DFT results

- bare GaAs(001)-β2(2×4), reaction Zn(C2H5)2(g) → ZnC2H5* + C2H5* (dissociative adsorption) at the two atoms of one dimer (bare As and bare As), top dimer, 2.55 nm² surface cell: r²SCAN+rVV10 formed Zn-As bond length in the final state (FS) 2.41 Å, formed C-As bond length in the final state (FS) 1.99 Å